Calculated properties

| Crystal | Symmetry | System | Method | Result | experiment |
|---|---|---|---|---|---|
| BaSr2ZrAl2O9 | P-3m1 | +0.5% biaxial strain in the (0001) plane | r2SCAN | lattice parameter a 5.603 angstrom; cell parameter along the c axis 6.830 angstrom; density 5.381 g/cc; mean nearest-neighbor separation 2.096 angstrom; smallest first-neighbour distance of zirconium 2.078 angstrom; distance from zirconium to the furthest atom in its first coordination sphere 2.078 angstrom | - |
| InNb4B2P | No. 187 | - | r2SCAN | lattice parameter a 3.303 angstrom; cell parameter along the c axis 13.04 angstrom; density 7.268 g/cc; mean nearest-neighbor separation 2.394 angstrom | - |
| BiIrS | No. 198 | - | r2SCAN | lattice parameter a 6.190 angstrom; density 12.13 g/cc; mean nearest-neighbor separation 2.524 angstrom | a = 6.143 Å (pyrite type, 298 K, ordered), density 12.41 g/cm³ (pyrite type, 298 K, ordered, X-ray density) |
| aluminum monophosphide | No. 136 | - | r2SCAN | lattice parameter a 6.642 angstrom; cell parameter along the c axis 3.899 angstrom; density 2.238 g/cc; mean nearest-neighbor separation 2.355 angstrom; smallest first-neighbour distance of aluminum 2.355 angstrom; distance from aluminum to the furthest atom in its first coordination sphere 2.389 angstrom | AlP (cubic, F-43m): density 2.4 g/cm³ (300 K) |
| As2OSeS | No. 1 | -2.4% biaxial strain in the (010) plane | r2SCAN+D3(BJ) | lattice parameter a 4.258 angstrom; lattice constant b 5.574 angstrom; cell parameter along the c axis 8.825 angstrom; density 4.439 g/cc; mean nearest-neighbor separation 2.113 angstrom; smallest first-neighbour distance of arsenic 1.791 angstrom | - |
| AlZn2Au4 | No. 139 | - | r2SCAN | lattice parameter a 6.005 angstrom; cell parameter along the c axis 6.620 angstrom; density 13.16 g/cc; mean nearest-neighbor separation 2.692 angstrom | - |
| Sc4As3Se | No. 221 | - | r2SCAN | lattice parameter a 5.473 angstrom; density 4.898 g/cc; mean nearest-neighbor separation 2.736 angstrom | - |
| rock-salt titanium(III) nitride | No. 225 | -1% biaxial strain in the (111) plane | r2SCAN | lattice parameter a 4.214 angstrom; density 5.494 g/cc; mean nearest-neighbor separation 2.107 angstrom; smallest first-neighbour distance of nitrogen 2.107 angstrom; distance from nitrogen to the furthest atom in its first coordination sphere 2.107 angstrom; ε_zz (z normal to the (111) plane) 0.663 % | unstrained TiN (Fm-3m): a = 4.23 Å; unstrained TiN (face-centred cubic, Fm-3m): density 5.4 g/cm³ (298 K) |
| Pb4MgS5 | No. 71 | - | r2SCAN | lattice parameter a 4.062 angstrom; lattice constant b 5.890 angstrom; cell parameter along the c axis 20.88 angstrom; density 6.738 g/cc; mean nearest-neighbor separation 2.820 angstrom | - |
| Zn2PdLaCa | No. 44 | +1.2% biaxial strain in the (100) plane | r2SCAN | lattice parameter a 4.707 angstrom; lattice constant b 5.072 angstrom; cell parameter along the c axis 9.556 angstrom; density 6.058 g/cc; mean nearest-neighbor separation 2.775 angstrom; smallest first-neighbour distance of lanthanum 3.063 angstrom | - |
| sodium metaborate | No. 36 | -1.5% uniaxial strain along [010] | HSE06 | lattice parameter a 4.165 angstrom; lattice constant b 11.38 angstrom; cell parameter along the c axis 4.459 angstrom; density 2.067 g/cc; mean nearest-neighbor separation 1.579 angstrom; smallest first-neighbour distance of sodium 2.280 angstrom | unstrained NaBO2 (R-3c): density 2.46 g/cm³ (298 K) |
| CdBeSe2 | No. 8 | at 1 GPa | r2SCAN | lattice parameter a 12.99 angstrom; lattice constant b 3.890 angstrom; cell parameter along the c axis 7.031 angstrom; density 5.280 g/cc; mean nearest-neighbor separation 2.331 angstrom | - |
| KRbO | No. 216 | - | r2SCAN | lattice parameter a 6.575 angstrom; density 3.285 g/cc; mean nearest-neighbor separation 2.847 angstrom | - |
| SnGeSSe | No. 160 | at 1.5 GPa | r2SCAN | lattice parameter a 3.969 angstrom; cell parameter along the c axis 20.66 angstrom; density 5.345 g/cc; mean nearest-neighbor separation 2.682 angstrom; smallest first-neighbour distance of germanium 2.659 angstrom; distance from germanium to the furthest atom in its first coordination sphere 2.964 angstrom | - |
| Li2Nb2Se3S | P3m1 | -1.5% uniaxial strain along [11-20] | HSE06 | lattice parameter a 3.447 angstrom; cell parameter along the c axis 13.45 angstrom; density 5.677 g/cc; mean nearest-neighbor separation 2.564 angstrom; smallest first-neighbour distance of niobium 2.499 angstrom; distance from niobium to the furthest atom in its first coordination sphere 2.604 angstrom | - |
| Ga3AlSc4 | No. 8 | - | r2SCAN | lattice parameter a 7.257 angstrom; lattice constant b 8.215 angstrom; cell parameter along the c axis 5.595 angstrom; density 4.376 g/cc; mean nearest-neighbor separation 2.722 angstrom; β (conventional cell) 108.8 degrees | - |
| InGa3PSb3 | P3m1 | - | r2SCAN | lattice parameter a 4.281 angstrom; cell parameter along the c axis 14.20 angstrom; density 5.307 g/cc; mean nearest-neighbor separation 2.606 angstrom; smallest first-neighbour distance of antimony 2.634 angstrom; distance from antimony to the furthest atom in its first coordination sphere 2.743 angstrom | - |
| Nb3CN2 | No. 189 | - | r2SCAN | lattice parameter a 5.174 angstrom; cell parameter along the c axis 2.860 angstrom; density 7.983 g/cc; mean nearest-neighbor separation 2.240 angstrom | - |
| SnGeSi2O8 | No. 35 | - | r2SCAN | lattice parameter a 6.121 angstrom; lattice constant b 6.263 angstrom; cell parameter along the c axis 5.744 angstrom; density 5.664 g/cc; mean nearest-neighbor separation 1.812 angstrom | - |
| ZrNiAl-type SnPdLa | - | +1.5% uniaxial strain along [11-20] | r2SCAN | lattice parameter a 7.711 angstrom; cell parameter along the c axis 4.191 angstrom; density 8.328 g/cc; mean nearest-neighbor separation 2.958 angstrom; smallest first-neighbour distance of lanthanum 3.125 angstrom; distance from lanthanum to the furthest atom in its first coordination sphere 3.508 angstrom | - |
| InPd6Ti | No. 123 | - | r2SCAN | lattice parameter a 3.946 angstrom; cell parameter along the c axis 7.892 angstrom; density 10.82 g/cc; mean nearest-neighbor separation 2.745 angstrom | - |
| YHfPt4Ga2 | P-6m2 | - | r2SCAN | lattice parameter a 4.303 angstrom; cell parameter along the c axis 8.915 angstrom; density 13.79 g/cc; mean nearest-neighbor separation 2.664 angstrom | - |
| Sc2PdCu | P4/mmm | - | r2SCAN | lattice parameter a 3.264 angstrom; cell parameter along the c axis 6.542 angstrom; density 6.191 g/cc; mean nearest-neighbor separation 2.823 angstrom | - |
| CaLaZn | I4mm | - | r2SCAN | lattice parameter a 3.661 angstrom; cell parameter along the c axis 13.72 angstrom; density 4.412 g/cc; mean nearest-neighbor separation 3.169 angstrom | - |